DFT results

- c-BN, pair made of Mg at the B position and Mg at the B position, charge -1, spin 1/2, about C2v symmetry, nucleus: B with 4 N at 1.51 to 1.58 Å, 2.95 Å from the atom with the most spin, mean of 4 alike: HSE06 (remark: in a test radical the isotropic part was over 25% off the all-electron value) isotropic ¹¹B hyperfine coupling constant -4.19 MHz, dipolar hyperfine coupling T of ¹¹B (A∥ = a_iso + 2T) 0.63 MHz